r2SCAN gives Pb2ScVO6 (space group Amm2) a bulk modulus B0 of 83 GPa.

HSE06@PBE predicts that ordered LiTa0.5Nb0.5O3 (space group R3) has a computed E_gap of 6.02 eV.